r2SCAN+rVV10 gives GaCl3 on a free-standing MoS2 monolayer (undissociated, 0.72 molecules/nm²) a shortest Ga-S bond length between adsorbate and surface of 2.62 Å and a largest-magnitude change in Ga-Cl bond length on adsorption (signed) of 0.030 Å.